DFT results

According to r2SCAN, orthorhombic strontium rhodium oxide Sr3RhO5 in Pnnm, orthorhombic (remark: the magnetic order is undecided) has a net spin moment of 0.1 μB per atom.

At the r2SCAN level, trigonal thulium copper zinc arsenide TmCuZnAs2 in P3m1, trigonal (remark: 4f moments left out) shows a net spin moment of 0.0 μB per atom.

At the r2SCAN+rVV10 level, rhombohedral Mg3Mo2O8F2 in R-3m, rhombohedral shows a net spin moment of 0.0 μB per atom.

At the r2SCAN level, cubic titanium iron germanide Ti3Fe4Ge in Im-3m, cubic shows a net spin moment of 0.0 μB per atom.

According to r2SCAN+U+rVV10, trigonal Ni2Fe2O3(TeO3)2 in P321, trigonal has a net spin moment of 0.0 μB per atom.

At the r2SCAN level, hexagonal scandium cobalt tin germanide Sc3Co3SnGe2 in P-62m, hexagonal shows a net spin moment of 0.0 μB per atom.

According to r2SCAN, WSi3 in Pm-3n has a net spin moment of 0.0 μB per atom.

According to vdW-DF-cx, PdS2O7 in P63/m has a net spin moment of 0.0 μB per atom.

At the r2SCAN+rVV10 level, monoclinic iron aluminum antimonide Fe2AlSb in P21, monoclinic shows a net spin moment of 0.0 μB per atom.

At the r2SCAN+rVV10 level, MgMoF8 in P21 shows a net spin moment of 0.0 μB per atom.

At the r2SCAN+U level, monoclinic Ti2Si2O7 in C2/m, monoclinic shows a net spin moment of 0.0 μB per atom.

According to r2SCAN, Ca3La2N4 in P-3m1 has a net spin moment of 0.0 μB per atom.

At the r2SCAN level, monoclinic bismuth thorium oxide BiThO3 in C2/m, monoclinic shows a net spin moment of 0.0 μB per atom.

At the r2SCAN level, CaMnZnP2 in P21/c shows a net spin moment of 0.0 μB per atom.

According to r2SCAN, tetragonal iron niobium oxide FeNb2O3 in P4/mmm, tetragonal has a net spin moment of 0.0 μB per atom.

According to r2SCAN, monoclinic strontium iridium germanide SrIr5Ge3 in P21/m, monoclinic has a net spin moment of 0.0 μB per atom.